monoclinic NiPt2Al4 (C2/m, #12) by SevenNet-0 (machine-learned potential) -> E_form -0.72 eV atom⁻¹